Within HSE06 at r2SCAN's lattice, a S substitutional paired with a H interstitial (S_C–H_i) in diamond (C) (q = 0, point group Cs) is found to have a bond length r(H–S) in the defect centre of 1.278 Å.
aqueous [ReO3(C3H3O4)(H2O)2] (distorted octahedral, singlet, ligand bound by 1 carboxyl O, protonated at carboxyl O; ligand, in any protonation state: malonate) was studied in ωB97M-V/SMD//B3LYP-D4 with no outer waters, where its Wiberg bond order between rhenium and the coordinated carboxyl oxygen equals 0.39, its smallest Wiberg bond order between Re and an oxo ligand equals 1.54, its Re–O(oxo) Wiberg bond order (max.) equals 1.58, its smallest Wiberg bond order among the Re–OH2 bonds equals 0.24 and its largest Re–O(water) Wiberg bond index equals 0.26.